Formula & Space group & Theory & Energy separation to the next valence band of the same spin [eV] \\
\hline
Ag2V2O7 & C2/m & r²SCAN & 0.32 \\
TiAtCl2 & Amm2 & r²SCAN+U+rVV10 & 0.00 \\
NpNi₂K₂S₄ & C2/m, No. 12 & r²SCAN & 0.00 \\
mariinskite (beryllium chromite) & - & r²SCAN+U & 0.00 \\